Simulation summary

| compound | space group | functional | effective mass of electrons [m0] |
|---|---|---|---|
| Ge4SF6 | R3, No. 146 | HSE06+D3(BJ) | 0.91 |
| BaNbBiO6 | P312, No. 149 | PBEsol | 0.50 |